Formula  Case  Theory  Remark  Overall reaction energy, from separated reactants to separated products [eV]  Reaction energy ΔE, separated reactants → adsorbed products (before desorption) [eV]  Product desorption energy [eV]
hydroxylated rutile SnO2(110) with 4.7 terminal and 4.7 bridging OH groups per nm²  reaction O-H* + Sn(hmds)2 → O-Sn(hmds)* + SiMe3(NHSiMe3) (first ligand exchange; hmds = bis(trimethylsilyl)amido), 1.29 nm² cell  RPBE//r2SCAN+rVV10  not checked against measurements; other bonds change too; sensitive to the slab's thickness  -0.01  0.97  -0.98